First-principles data

Calculations on the gas-phase addition MoOCl4 + H2O → Mo(OH)2Cl4 with ωB97X-D3(BJ) yield a Hirshfeld charge on the Mo in the first reactant of 0.82 e, a H-O distance (reacting bond in the second reactant) of 0.96 Å and a H-O Mayer bond order (reacting bond in the second reactant) of 1.00. In the lab, Zr2PbC (P63/mmc) shows a = 3.38, c = 14.66 Å (MAX phase). With DFT-r2SCAN, we obtain for Zr2PbC (P63/mmc) a lattice constant a of 3.408 Å and a lattice constant c of 14.848 Å. Calculations on a freestanding (100)-oriented film of θ-phase Al$_2$O$_3$ (C2/m, 6 cation layers thick) (1 NH$_3$ adsorbed per side per 33 Å², (2×1) surface unit cell, indices of the 11.8 × 2.9 × 5.6 Å bulk cell) with r2SCAN+rVV10 (remark: not checked against measurements; sensitive to the arrangement of H) yield a magnitude of the difference between its faces' vacuum levels of 0.00 eV and a change in ionisation energy from the bare film (from the bulk band edge, mean of both faces) of -2.67 eV. Calculations on the aqueous cleavage of the Al-Sb bond of Al(OH)2(H2O)-SbH2 (a cluster model of AlSb) by HBr (3 further explicit waters, etchant at 1 mol/L, its parts already together, an alternative to the lowest path found, direct path with no adduct) with ωB97M-V/SMD//B3LYP-D4 (remark: this method missed its lab check; the metal has fewer neighbors than in many solids, so may react far more easily than its film; the metal may hold too few waters; ωB97M-V's barriers on metals are below measured ones) yield a Gibbs energy barrier at 25 °C (largest rise from the reactants or any minimum reached first) of 56.5 kJ/mol. With PBEsol on HSE06 geometries, we obtain for Al on Si's site next to interstitial Fe in diamond cubic Si (Fd-3m) (charge 0, spin 3/2, about Cs symmetry, nucleus: Si with 3 Si at 2.34 to 2.35 Å, 1 Al at 2.47 Å and 1 Fe at 2.76 Å, 2.76 Å from the atom with the most spin, mean of 2 alike) (remark: the isotropic part lacks core polarization) an isotropic ²⁹Si hyperfine coupling a of -11.5 MHz and an axial ²⁹Si hyperfine coupling b (A∥ = a + 2b) of -1.14 MHz. With PBEsol + Landauer transport, we obtain for a CsCl-type RuAl bicrystal with Co-for-Al substitution at its Σ5 (310)[001] symmetric tilt boundary (number of solute atoms per unit GB area = 3.55 nm⁻²) (remark: the same calculation in r2SCAN missed its lab check on pure metals' clean boundaries; what a magnetic solute adds depends strongly on the functional; may not be converged) a specific resistance of one spin channel alone (spin up) of 4.67 fΩ m² and a specific resistance of one spin channel alone (spin down) of 4.79 fΩ m². Calculations on the isolated neutral Ba–Ta diatomic system (b = 0 trajectory on the lowest electronic state found, as a function of relative translational energy) with scalar-relativistic MP2 (remark: not checked against measurements) yield a distance of closest approach (at 300 eV) of 1.011 Å and a distance of closest approach (at 1000 eV) of 0.755 Å. Calculations on gadolinium–scandium co-doped tetragonal HfO$_2$ (P42/nmc), on 3.12% and 3.12% of cation sites respectively, with 1.56% of O sites vacant as compensation (cell and ions relaxed to zero stress, single Hf$_{30}$GdScO$_{63}$ SQS cell) with r2SCAN+rVV10 (remark: the tetragonal cell is distorted, and is tetragonal only on average) yield a density of 10.243 g/cm³ and an effective polar phonon frequency of 219 cm-1. Calculations on the reaction [C2H3O2]* + AlMe3 → Me* + [C2H3O2]AlMe2* (AlMe3 = trimethylaluminium) at a full inhibitor layer of acetic acid (bound by AcOH → C2H3O2* + ½ H2; 7.4 per nm²) on clean (110) facet of W (surface cell area 1.48 nm², p = 10 Pa) with transition-state theory on r2SCAN+rVV10 (remark: not checked against measurements; from a constrained structure, not a true saddle; the product can fall back, so it assumes a further step that takes 1 s; the top may be a constrained point on the way into the layer; with estimated vibrations) yield a log10 of the net rate per site in s⁻¹, ignoring competing reactions (150 °C) of -21.3, a log10 of the net rate per site in s⁻¹, ignoring competing reactions (250 °C) of -19.5 and a log10 of the net rate per site in s⁻¹, ignoring competing reactions (350 °C) of -18.8. Calculations on Sn at the Σ5 (001) twist grain boundary in bcc Mo (solute concentration at the boundary of 1 atom/0.99 nm²) with DFT-r2SCAN (remark: only its sign was checked against measurements) yield a Rice-Wang change in the work of separation per solute atom (negative if embrittling) (solute at its most stable site on either fracture surface) of -2.01 eV and a change in the work of separation per area (solute at its most stable site on either fracture surface) of -0.32 J/m². With PBEsol ΔSCF on HSE06 geometries, we obtain for an O atom (bonded to 3 Al at 1.80 to 1.98 Å; 4.7 Å from the defect's centre; 1.2 Å into the amorphous Al2O3 from the interface) at an O vacancy (charge +2; 2.0 Å into the amorphous Al2O3 from the interface) in a stack of Al$_2$O$_3$ on InGaZnO$_4$ (both amorphous) (remark: atoms' shifts narrowly missed their lab check; one small model of the interface; includes a wider rearrangement of the stack; the band offset between the layers probably has the wrong sign; not converged with the cell's size) a core-level O 1s binding-energy shift (relative to the mean line inside the amorphous InGaZnO4 without the defect) of 1.17 eV and an initial-state part of the O 1s shift (relative to the mean line inside the amorphous InGaZnO4 without the defect) of 0.00 eV. With DFT-r2SCAN, we obtain for S substituting for Ru at the RuAl(110)/N-terminated TiN(111) coincidence interface (1.64 nm² of interface per solute atom, surface cell ratio 13:21, relative rotation 11.3°, residual TiN strain 1.7% / -1.2%) (remark: this method missed its lab check; an idealized interface, with no sites tried inside the TiN; the host has moments that may be an artifact) a Rice-Wang change in the work of separation per solute atom (negative if embrittling) (solute on the RuAl fracture surface) of -1.22 eV and a change in the work of separation per area (solute on the RuAl fracture surface) of -0.12 J/m². With r2SCAN+rVV10, we obtain for polar orthorhombic ZrO$_2$ (space group 29) with cation-site Ba at 3.12% and compensating O vacancies on 1.56% of the O sublattice ((001) layer biaxially strained by -2%, one Zr$_{31}$BaO$_{63}$ quasirandom cell, no configurational averaging) a mean Bader charge of Ba of 1.52 e, a mean Bader charge of Zr of 2.68 e and a mean Bader charge of O of -1.34 e. Calculations on [Cr(OH)(H$_2$O)$_4$]⁺(aq) (square pyramidal, quintet) with ωB97M-V/SMD//B3LYP-D4 with no outer waters yield a HOMO energy of -8.147 eV, a LUMO energy (may be a diffuse state) of 0.322 eV, a continuum solvation energy of -365.4 kJ/mol and a dipole moment (about the center of mass) of 9.44 D. Calculations on the ligand transfer O* + SF4 → O-SF3* + F*, which hands F to a top Si atom (originally bonded to 4 O) on amorphous SiO$_2$ with 1.4 free OH per nm² (1.45 nm² supercell) with HSE06-D3(BJ)//r2SCAN+rVV10 (remark: not checked against measurements; one patch of a glass that a learned potential made; other bonds change too; the site is in a strained three-membered ring; the surface is metastable, as it has a lower form) yield a reaction energy (from the separated reactants to the product) of -1.75 eV. With ωB97M(2) with measured sublimation enthalpies, we obtain for the reaction IrCp(CO)2(g) + 5 NH3(g) → Ir(s) + 5 HCN(g) + 2 CO(g) + 15/2 H2(g) (remark: the same calculation in ωB97M-V missed its lab check) a reaction enthalpy at 298 K of 9.60 eV. With ωB97M-V/SMD//B3LYP-D4 with no outer waters, we obtain for aqueous [Cr(C3H4N2)(H2O)5]³⁺ (octahedral, quartet, ligand bound by 1 ring N, protonated at ring N; ligand, in any protonation state: pyrazole) a Wiberg bond order from Cr to the ligand's ring N of 0.46, a lowest Wiberg bond order from Cr to water of 0.32 and a highest Wiberg bond order from Cr to water of 0.36. Calculations on the reaction Ni(iPr-amd)2(g) + 4 SiH3Cl(g) → NiSi2(s) + 2 CH3CH(CH3)NCCH2(g) + 2 SiCl2(g) + 2 CH3CN(g) + C2H2(g) + 10 H2(g) (iPr-amd: N,N'-diisopropylacetamidinate) with rev-vdW-DF2 (remark: this method missed its lab check, putting depositions too far uphill) yield an electronic reaction energy of 9.83 eV, a reaction free energy with each gas at 1 bar (200 °C) of 0.14 eV, a reaction free energy with each gas at 1 bar (300 °C) of -1.55 eV and a reaction free energy with each gas at 1 bar (400 °C) of -3.26 eV. With r2SCAN+rVV10, we obtain for the reaction Ru(tmm)(CO)3 → Ru(tmm)(CO)2* + CO (Ru(tmm)(CO)3 = tricarbonyl(trimethylenemethane)ruthenium) at a full inhibitor layer of butylphosphonic acid (bound by BuPO3H2 + OH* → PC4H10O3* + H2O; 5.6 per nm²), less one molecule per cell, on Cu$_2$O(100) with 5.6 bridging OH/nm² (model of native copper oxide) (surface cell area 1.43 nm²) (remark: not checked against measurements; a structure isn't fully relaxed; a surface atom is drawn up, over an unknown barrier; from a constrained structure, not a true saddle; the reference layer relaxed to a lower form) a transition-state energy (relative to the separated reactants) of 2.93 eV, an activation barrier (from the adsorbed state) of 3.56 eV and a shift of the transition-state energy by the inhibitor (inhibited less uninhibited surface, each at its best site) of 2.47 eV. With rev-vdW-DF2 on r2SCAN+rVV10 geometries, we obtain for the reaction Si-O + CH3OH → Si-OCH3 + H-O of one molecule with one Si-O bond in organosilicate glass (SiCOH) with CH3/Si = 2/3 (Si$_{27}$C$_{18}$O$_{45}$H$_{54}$ model) (scission of a representative 1.62 Å bond, with 3 O and 1 C around the attacked silicon and 2 Si subtending 150° at the leaving oxygen) (remark: the same calculation in r2SCAN+rVV10 missed its lab check on reaction energies; the glass is a bond-switching model) a reaction energy (from the free gas and the empty glass, negative if favourable) of 0.24 eV. Calculations on cubic HfB$_{12}$ (hafnium dodecaboride) (Fm$\bar{3}$m) (cell and coordinates from the r²SCAN meta-GGA) with LAK + Boltzmann transport with a constant mean free path (remark: the same calculation in r2SCAN missed its lab check) yield an ordinary weak-field Hall coefficient at 295 K (negative if electron-like) of -2.28 ×10⁻¹⁰ m³/C. With ωB97M-V//ωB97X-D3(BJ), we obtain for gaseous Mo(C6H6)(CO) (name: (benzene)(carbonyl)molybdenum) a Mo 4d share of the extra electron's orbital in the relaxed anion of 43 %, a C 2p share of the extra electron's orbital in the relaxed anion of 39 %, a O 2p share of the extra electron's orbital in the relaxed anion of 12 %, a share of the extra electron's orbital in the relaxed anion that lies outside the free atoms' occupied shells of 6 % and a root-mean-square radius of the extra electron's orbital in the relaxed anion of 2.0 Å. Calculations on slip by 1/3[$\bar{1}$2$\bar{1}$0] on the (10$\bar{1}$0) plane in hexagonal ZnO (zinc monoxide) (P6$_3$mc) (for the 1.87 Å interplanar gap, with 2×10²⁰ conduction electrons per cubic centimetre) with LDA on r2SCAN geometries (remark: not checked against measurements) yield a unstable stacking fault energy (relaxed only along the normal) of 1154 mJ/m². With DFT-HSE06, we obtain for a V_O + NH complex near the a-Al$_2$O$_3$/a-InGa$_3$Zn$_2$O$_8$ interface (0.7 Å from interface 1 on the amorphous Al$_2$O$_3$ side) (remark: one site in one model) a net spin moment (charge state 0) of 0.00 μB. Calculations on layered hexagonal Al$_{0.67}$Sc$_{0.33}$N (layers constrained to be planar) co-doped with 4.17% Ca on the cation sublattice and 4.17% O on the anion sublattice (cell and ions relaxed to zero stress, single Al$_{30}$Sc$_{16}$Ca$_2$N$_{46}$O$_2$ SQS cell) with HSE06 on r2SCAN+rVV10 geometries (remark: not checked against measurements) yield a highest filled level relative to the wurtzite phase's (aligned at the anions) of 0.93 eV and a lowest empty level relative to the wurtzite phase's (aligned at the anions) of -0.43 eV. With r2SCAN-D4//ωB97X-D3(BJ), we obtain for gaseous nPrSH (name: 1-propanethiol) (remark: this method's mean absolute error is over its lab check's limit) a vertical ionization energy of 8.99 eV. With ωB97M-V//PBE0-D3(BJ), we obtain for gaseous Mo(NH2)4 a ground-state spin multiplicity of 1. Calculations on a surface N atom (bonded to 4 Al; 2.5 Å below the surface's top heavy atom; one of 6 alike) of AlN(10-10), with one F on each top Al and one H on each top N with r2SCAN on r2SCAN+rVV10 geometries yield a Bader charge of N (ground state) of -2.40 e and a Bader charge of N (with the core hole, counting its charge) of -1.76 e. With DFT-r2SCAN, we obtain for Al on W's site in a stack of amorphous Al2O3 between W(110) electrodes with 6.2 more O per nm² (in the electrode's outer plane at interface 1, at a site bonded to 2 O + 6 W, 8.8×10¹³ per cm²) (remark: one site in one model; includes a wider rearrangement of the stack; not checked against measurements) a formation energy at the electrode's Fermi level (against fcc Al and bcc W) of -0.80 eV. Calculations on the reaction RhF6(g) + 7 AlI3(g) → RhAl(s) + 6 AlFI2(g) + 9/2 I2(g) with ωB97M-V with measured sublimation enthalpies and rev-vdW-DF2's formation energy of the solid (remark: this method missed its lab check) yield a reaction enthalpy at 298 K of -11.11 eV. Calculations on interstitial Na in HfZrO4 (P-1) (an ordered alloy, in the growth that favours it most, with chemical potentials relative to the elements of -0.13 eV for Na) with r2SCAN with HSE06 band edges (remark: a lower state may be missing; not checked against measurements) yield a formation energy with Fermi level at valence band top (charge +1) of -1.70 eV and a formation energy with Fermi level in mid gap of 0.99 eV. Calculations on Cd on C's site in 4H-SiC (P63mc) (on the 2b site with 4 Si neighbours at a mean 1.88 Å) with DFT-HSE06 (remark: a further charge may be stable) yield a highest stable charge of 4 e.